First-principles data

According to PBEsol, Li8TeSe3O16 in P2 has an effective mass of electrons of 0.76 m0.
According to r2SCAN, Cu substituting for Co (14-fold site) in Co6Al5Ge in Cmmm (16.7% Cu) has a lattice parameter a of 4.045 Å, a length of lattice vector b of 12.10 Å, a length of lattice vector c of 5.764 Å, a mean dopant–neighbour distance over the 14 closest atoms of 2.664 Å and a change in cell volume per atom of 3.216 %.
At the MACE-MPA-0+D3(BJ) (machine-learned potential) level, Al4InSb5 in Imm2 shows an elastic Debye temperature θD of 241.7 K.
According to r2SCAN, PdFr2Br6 in Fm-3m has a lattice parameter a of 10.94 Å.
At the LDA level, the (010) face of HgCu2SiSeTe3 in Cm (film thickness 4.3 Å) (remark: doubtful: the cells may differ in a second way, such as a distortion that only some of them made, so their differences needn't come from the stated change) shows a CBM depth below vacuum of 4.6 eV.
At the PBEsol level, Pd3NiCo4Fe2 in P1 shows a crystal density of 10.06 g/cm3, an average distance from each atom to its closest neighbor of 2.462 Å, a lattice parameter a of 4.426 Å, a length of lattice vector b of 5.170 Å, a length of lattice vector c of 5.720 Å and a Ni–neighbour distance averaged over the 12 closest atoms of 2.584 Å.
According to r2SCAN, a neutral B-site vacancy in Ir4LaB4 in P42/n (36-atom cell, μi = μi(pure element)) has an E_f of 1.4 eV.
According to HSE06, Te substituting for I in a sheet of AcFI2 (1 in 18) has an ionization potential (IP) of 6.6 eV.